First-principles data

| compound | system | functional | remark | √(C_33^D/ρ) [km s⁻¹] |
|---|---|---|---|---|
| wurtzite ZnS with Mg on 33.3% of the cation sites | stress-free, one quasi-random Zn32Mg16S48 cell | HSE06 | not checked against measurements | 6.05 |